Calculated properties

compound; case; theory; Ga-N distance (bond to the leaving group) [Å]
INT2 for Ga–N bond cleavage in GaF₂(H₂O)-NHGa(OH)₂(H₂O) (GaN cluster model) by aqueous HF₂⁻; "3 further explicit waters, etchant at 1 mol/L, a path on which the metal first binds the new group; at this point: with the bond whole and a new group other than water on the metal"; B3LYP-D4/C-PCM; 1.992